vdW-DF2 gives MgCdHg2S4 (space group P-4m2) a formation energy referenced to the P-4m2 phases of MgCd3S4 and MgHg3S4 of 1.754 meV per atom.